{"formula": "BaIrRhC₂", "sg": "I4̄m2, No. 119", "xc": "r²SCAN-L", "ΔHf [eV per atom]": 0.03}
{"formula": "Cu₄SnSb", "sg": "P4/mmm, No. 123", "xc": "PET-OMat-S (machine-learned potential)", "ΔHf [eV per atom]": 0.11}
{"formula": "CoRuAu₂", "sg": "I4̄m2, No. 119", "case": "in the RuRhAu₂ lattice", "xc": "LDA (VWN)", "N(E) within ~0.2 eV of EF [states/eV per atom]": 1.122, "Fermi velocity averaged over the Fermi surface [10⁵ m/s]": 2.460, "spin polarization around the Fermi energy [%]": -31.05, "maximum spin magnetic moment on a single atom [μ_B]": 1.845}
{"formula": "Sc₂AlN₃", "sg": "Immm, No. 71", "case": "+2.4% uniaxial strain parallel to [010]", "xc": "DFT-HSE06", "calculated minimum vertical band gap [eV]": 2.933, "energy difference ΔE with respect to the unstrained lattice [meV atom⁻¹]": 5.126, "σ (uniaxial, tension positive) [GPa]": 6.472}